- MoSnTe₄ [P2₁/m, no. 11]: PBE+D3(BJ) DOS near E_F (about ±0.4 eV) 0.617 states/eV per atom
- In [Pm3̄m, no. 221], external pressure of 1 GPa: DFT-PBE DOS near E_F (about ±0.4 eV) 0.549 states/eV per atom